Calculated properties

crystal & case & functional & remark & core-level Hf 4f7/2 binding-energy shift (relative to the substrate's own line) [eV] \\
\hline
aminated m-HfO2(001) surface with bridging NH2 and bridging OH coverages of 3.8 and 3.8 nm⁻², respectively & surface Hf atom (bonded to 5 O, and to O of the adsorbate; 1.4 Å below the adsorbate-free surface's top heavy atom) beside reacted W(CO)6 (turned into C6H2NO6W (with NH2 from the slab, on Hf)), surface coverage 0.95 nm⁻² & PBEsol ΔSCF on r²SCAN+rVV10 geometries & its lab check passed, but had no case like this; the surface is metastable, as it has a lower form; other products may be lower; less sure for a transition metal in a compound & -0.05 \\